First-principles data

[HSE06 on r²SCAN geometries] amorphous In-Ga-Zn oxide (In:Ga:Zn = 3:1:2), O atom (bonded to 1 In, 2 Ga and 1 Zn; 2.76 Å from the defect) at interstitial H (charge -1; as H on metal; nearest metals Zn at 1.8 Å, In at 1.9 Å, Zn at 2.5 Å, In at 2.7 Å and Ga at 3.3 Å) (remark: such values missed their lab check; a learned potential made the glass; usually not the lowest form at this charge; includes a lasting rearrangement of the glass): ¹⁷O quadrupolar coupling constant C_Q = 3.33 MHz
[r2SCAN] low-density a-InGaZnO₄ (ρ = 5.24 g/cm³), O atom (bonded to 1 Ga and 2 Zn; 2.88 Å from the defect) at interstitial H (charge +1; as a hydroxyl; nearest metals Zn at 2.6 Å, In at 2.6 Å, In at 2.7 Å, Zn at 2.9 Å and Zn at 3.1 Å) (remark: such values missed their lab check; a learned potential made the glass): ¹⁷O quadrupolar coupling constant C_Q = -4.60 MHz, electric field gradient asymmetry parameter = 0.83
[LAK on r²SCAN geometries] amorphous oxide with a metal composition of In:Ga:Zn = 5:1:3, O atom (bonded to 1 In, 1 Ga and 1 Zn; 2.85 Å from the defect) at an O vacancy holding one H (charge -1; as H on metal; the missing O was bonded to 2 In, 1 Ga and 1 Zn; nearest metals Ga at 2.0 Å, In at 2.2 Å, In at 2.2 Å, Zn at 2.3 Å and In at 3.4 Å) (remark: such values missed their lab check; a learned potential made the glass; it may ionize in a larger cell; metals trap two of the electrons, and in HSE06 such forms are almost never as stable as charge +1): ¹⁷O quadrupolar coupling constant C_Q = 4.68 MHz
[LAK on r²SCAN geometries] amorphous In-Ga-Zn oxide (In:Ga:Zn = 1:1:2), O atom (neighbours Zn at 1.84 Å (which has 4 O), Zn at 1.98 Å (4 O), Zn at 2.03 Å (4 O), In at 2.24 Å (5 O); 2.6 Å from the defect) at an O vacancy holding two H (charge 0; as two H on metals; the missing O was bonded to 2 In and 2 Zn; nearest metals Zn at 2.1 Å, Zn at 2.2 Å, In at 2.2 Å, In at 2.5 Å and Zn at 3.5 Å) (remark: such values missed their lab check; a learned potential made the glass): ¹⁷O quadrupolar coupling constant C_Q = 2.37 MHz, electric field gradient asymmetry parameter = 0.85
[HSE06 on r²SCAN geometries] amorphous In-Ga-Zn oxide (In:Ga:Zn = 2:1:1), O atom (bonded to 2 In and 1 Ga; 2.77 Å from the defect) at interstitial H (charge -1; as H on metal; nearest metals Zn at 1.7 Å, Zn at 1.7 Å, In at 2.5 Å, Ga at 3.0 Å and Zn at 3.2 Å) (remark: such values missed their lab check; a learned potential made the glass; usually not the lowest form at this charge): ¹⁷O quadrupolar coupling constant C_Q = 5.38 MHz
[LAK on r²SCAN geometries] amorphous In-Ga oxide (In:Ga = 1:1), O atom (bonded to 3 In and 1 Ga; to 2 In and 1 Ga without the defect; 3.31 Å from the defect) at an O vacancy (charge 0; the missing O was bonded to 2 In and 1 Ga; nearest metals Ga at 1.5 Å, In at 1.7 Å, In at 2.7 Å, Ga at 3.1 Å and Ga at 3.2 Å) (remark: such values missed their lab check; a learned potential made the glass): ¹⁷O quadrupolar coupling constant C_Q = 3.95 MHz
[LAK on r²SCAN geometries] amorphous In-Ga-Zn oxide (In:Ga:Zn = 4:1:1), O atom (bonded to 3 In and 1 Zn; 3.21 Å from the defect) at interstitial H (charge -1; as H on metal; nearest metals Zn at 1.7 Å, In at 2.3 Å, In at 2.4 Å, In at 2.5 Å and In at 3.0 Å) (remark: such values missed their lab check; a learned potential made the glass; usually not the lowest form at this charge; includes a lasting rearrangement of the glass): ¹⁷O quadrupolar coupling constant C_Q = 2.15 MHz
[HSE06 on r²SCAN geometries] amorphous oxide with a metal composition of In:Ga:Zn = 1:3:2, O atom (bonded to 2 In, 1 Ga and 1 Zn; 2.72 Å from the defect) at an O vacancy holding one H (charge -1; as H on metal; the missing O was bonded to 2 In and 1 Ga; nearest metals In at 1.4 Å, In at 1.8 Å, Ga at 2.3 Å, Zn at 3.4 Å and Zn at 3.4 Å) (remark: such values missed their lab check; a learned potential made the glass; metals trap two of the electrons, and in HSE06 such forms are almost never as stable as charge +1): ¹⁷O quadrupolar coupling constant C_Q = -2.91 MHz